RPBE on r²SCAN geometries gives Ga on Cu's site in amorphous Cu50Zr50 (mean over sites) (remark: the same calculation in r2SCAN missed its lab check; a learned potential made the glass; some hops end in hardly any well; only 1 site gave a value; sites were chosen for an easy hop of the host's atom) an activation energy of the vacancy hop relative to Cu's own (barrier difference less binding) of -0.18 eV.